First-principles data

ScLuS2Cl2 [No. 25] | HSE06+D3 | calculated VBM–CBM gap: 3.29 eV
Mo2SSe2Te [P3m1], on the lattice of Hf2SSe2Te | PBEsol+SOC | DOS near E_F (about ±0.2 eV): 0.917 states/eV per atom | max. atomic spin moment m_s: 0.001 μB
Mg2GeO4 [No. 70] | rigid-ion Morse (force field) | E − E(Fd-3m): 211.4 meV atom⁻¹
RhZrTa4 [No. 123] | DFT-r2SCAN | room-temperature resistivity: 41.8 micro-ohm cm
TiNbC2 [P-6m2] | DFT (LDA) | atomic volume: 12.2 Å³/atom
TiNb2RuN2 [Imm2] | HISS | atomic volume: 12.1 Å³/atom
TiNb3 [P4/mmm] | SG4 (remark: without LO-TO splitting) | top zone-centre optical mode: 229 cm⁻¹
TiHgCu2SSe3 [No. 8] | HISS+SOC | atomic volume: 22.6 Å³/atom